| Crystal | System | Theory | Remark | Result |
|---|---|---|---|---|
| clean W(110) | reaction C2H5S2* → C2H5S* + S* at a full inhibitor layer of 1,2-ethanedithiol (bound by ethanedithiol → C2H5S2* + ½ H2; 3.4 per nm²), 1.48 nm² cell | transition-state theory on optB88-vdW//r²SCAN+rVV10 | r2SCAN+rVV10 missed its lab check on layers' densities and losses; with estimated vibrations | Arrhenius activation energy of the forward reaction at 250 °C 0.22 eV; lg(k_forward/s⁻¹) at 250 °C 11.0; log10 of the forward rate per site in s⁻¹ at 250 °C, ignoring the reverse reaction 11.0 |
| clean Cu(111) | reaction C4H7O2* → C3H7* + CO2 at a full inhibitor layer of butanoic acid (bound by nPrCOOH → C4H7O2* + ½ H2; 6.1 per nm²), 1.48 nm² cell | transition-state theory on r²SCAN+rVV10 | this method missed its lab check on layers' densities and losses; with estimated vibrations | Arrhenius activation energy of the forward reaction at 250 °C 2.75 eV; forward Arrhenius parameter lg(A/s⁻¹) at 250 °C 13.2; lg(k_forward/s⁻¹) at 250 °C -13.3; common logarithm of the rate coefficient for the reverse process (per second) at 250 °C 8.5 |
| Co native oxide surface model: wurtzite CoO(0001), 5.7 OH/nm², all bridging | reaction C4H9O3P* + H* → C4H10 + O3P* at a full inhibitor layer of butylphosphonic acid (bound by BuPO3H2 → PC4H10O3* + H*; 2.8 per nm²), 1.40 nm² cell | transition-state theory on HSE06-D3(BJ)//r²SCAN+rVV10 | r2SCAN+rVV10 missed its lab check on layers' densities and losses; other bonds change too | Arrhenius activation energy of the forward reaction at 250 °C 3.01 eV; lg(k_forward/s⁻¹) at 250 °C -15.1 |
| clean Mo(110) | reaction C4H11OSi* → CH3* + C3H8OSi* at a full inhibitor layer of methoxytrimethylsilane (bound by SiMe3(OMe) → SiC4H11O* + ½ H2; 2.6 per nm²), 1.54 nm² cell | transition-state theory on rev-vdW-DF2//r²SCAN+rVV10 | r2SCAN+rVV10 missed its lab check on layers' densities and losses; a higher saddle may lie on the way; other bonds change too; with estimated vibrations | Arrhenius activation energy of the forward reaction at 250 °C 0.66 eV; lg(k_forward/s⁻¹) at 250 °C 6.6; log10 of the forward rate per site in s⁻¹ at 250 °C, ignoring the reverse reaction 6.6 |
| Ru(0001) surface covered by a quarter monolayer of oxygen on hcp sites in a (2×2) pattern | reaction C3H9Si* → CH3* + C2H6Si* at a full inhibitor layer of (dimethylamino)trimethylsilane (bound by SiMe3(NMe2) → SiC3H9* + C2H6N*; 1.1 per nm²), 1.76 nm² cell | transition-state theory on rev-vdW-DF2//r²SCAN+rVV10 | r2SCAN+rVV10 missed its lab check on layers' densities and losses; with estimated vibrations | Arrhenius activation energy of the forward reaction at 250 °C 1.00 eV; lg(k_forward/s⁻¹) at 250 °C 3.2; log10 of the forward rate per site in s⁻¹ at 250 °C, ignoring the reverse reaction 3.2 |
| model Ru native oxide: disordered RuO2 overlayer on Ru(0001), 3.8 OH per nm² | reaction C4H9S* → C4H8 + S* + H* at a full inhibitor layer of butanethiol (bound by BuSH + OH* → C4H9S* + H2O; 3.8 per nm²), 1.57 nm² cell | transition-state theory on r²SCAN+rVV10 | this method missed its lab check on layers' densities and losses; its electronic state is in doubt; one patch of a glass that a learned potential made | Arrhenius activation energy of the forward reaction at 250 °C 1.45 eV; forward Arrhenius parameter lg(A/s⁻¹) at 250 °C 13.3; lg(k_forward/s⁻¹) at 250 °C -0.7; common logarithm of the rate coefficient for the reverse process (per second) at 250 °C 6.7 |
| bare cubic TaN(100), distorted | reaction C2H3O2* → CH3* + CO2 at a full inhibitor layer of acetic acid (bound by AcOH → C2H3O2* + ½ H2; 5.2 per nm²), 1.54 nm² cell | transition-state theory on optB88-vdW//r²SCAN+rVV10 | r2SCAN+rVV10 missed its lab check on layers' densities and losses; a higher saddle may lie on the way; the ideal slab's distortion is peculiar to this cell; with estimated vibrations | Arrhenius activation energy of the forward reaction at 250 °C 2.65 eV; lg(k_forward/s⁻¹) at 250 °C -12.0; common logarithm of the rate coefficient for the reverse process (per second) at 250 °C 6.6 |
| clean TiN(100) | reaction C4H10N* → C4H9N + H* at a full inhibitor layer of butylamine (bound by BuNH2 → C4H10N* + ½ H2; 5.6 per nm²), 1.78 nm² cell | transition-state theory on rev-vdW-DF2//r²SCAN+rVV10 | r2SCAN+rVV10 missed its lab check on layers' densities and losses | Arrhenius activation energy of the forward reaction at 250 °C 0.96 eV; lg(k_forward/s⁻¹) at 250 °C 3.4; common logarithm of the rate coefficient for the reverse process (per second) at 250 °C 12.4; E_a,des of the gaseous product at 250 °C (Arrhenius) 1.04 eV; base-10 logarithm of the product desorption rate constant in s⁻¹ at 250 °C 8.5 |
| amorphous HfO2 with 6.7×10¹⁴ OH/cm² | reaction OctPO3H2* → OctPO3H2 at a full inhibitor layer of octylphosphonic acid (bound by OctPO3H2 + OH* → PC8H17O3* + H* + H2O; 5.0 per nm²), 1.19 nm² cell | transition-state theory on ωB97M-V//r²SCAN+rVV10 | r2SCAN+rVV10 missed its lab check on layers' densities and losses; from a constrained structure, not a true saddle; one patch of a glass that a learned potential made; with estimated vibrations | Arrhenius activation energy of the forward reaction at 250 °C 0.53 eV; lg(k_forward/s⁻¹) at 250 °C 8.4 |
| clean Co(0001) | reaction C5H14NSi* → CH3* + C4H11NSi* at a full inhibitor layer of (dimethylamino)trimethylsilane (bound by SiMe3(NMe2) → SiC5H14N* + ½ H2; 2.0 per nm²), 1.47 nm² cell | transition-state theory on r²SCAN+rVV10 | this method missed its lab check on layers' densities and losses; with estimated vibrations | Arrhenius activation energy of the forward reaction at 250 °C 1.00 eV; forward Arrhenius parameter lg(A/s⁻¹) at 250 °C 12.5; lg(k_forward/s⁻¹) at 250 °C 2.9; log10 of the forward rate per site in s⁻¹ at 250 °C, ignoring the reverse reaction 2.9 |
| a-MoO3 with 4.1 OH/nm² (Mo native oxide model) | reaction C4H12NOSi* + H* → C4H13NOSi at a full inhibitor layer of bis(dimethylamino)dimethylsilane (bound by SiMe2(NMe2)2 + H* → SiC4H12N* + C2H7N; 2.0 per nm²), 1.46 nm² cell | transition-state theory on HSE06-D3(BJ)//r²SCAN+rVV10 | r2SCAN+rVV10 missed its lab check on layers' densities and losses; one patch of a glass that a learned potential made | Arrhenius activation energy of the forward reaction at 250 °C 1.73 eV; lg(k_forward/s⁻¹) at 250 °C -3.3 |
| ZnO(0001) (wurtzite, hydroxylated, bridging OH 5.6/nm²) | reaction C3H9OSi* + H* → C3H10OSi at a full inhibitor layer of (dimethylamino)trimethylsilane (bound by SiMe3(NMe2) + H* → SiC3H9* + C2H7N; 2.8 per nm²), 1.44 nm² cell | transition-state theory on rev-vdW-DF2//r²SCAN+rVV10 | r2SCAN+rVV10 missed its lab check on layers' densities and losses; the polar slab has an unscreened field; the saddle may be that of another motion | Arrhenius activation energy of the forward reaction at 250 °C 1.37 eV; lg(k_forward/s⁻¹) at 250 °C 0.1; common logarithm of the rate coefficient for the reverse process (per second) at 250 °C 9.3 |
| model native oxide of W: a-WO3, 4.1 OH nm⁻² | reaction C5H13O3Si* + H* → C5H14O3Si at a full inhibitor layer of trimethoxy(propyl)silane (bound by Si(nPr)(OMe)3 + H* → SiC5H13O2* + CH4O; 2.0 per nm²), 1.46 nm² cell | transition-state theory on r²SCAN+rVV10 | this method missed its lab check on layers' densities and losses; one patch of a glass that a learned potential made; the reference surface relaxed to a lower form | Arrhenius activation energy of the forward reaction at 250 °C 1.89 eV; forward Arrhenius parameter lg(A/s⁻¹) at 250 °C 12.7; lg(k_forward/s⁻¹) at 250 °C -5.5; common logarithm of the rate coefficient for the reverse process (per second) at 250 °C 1.4 |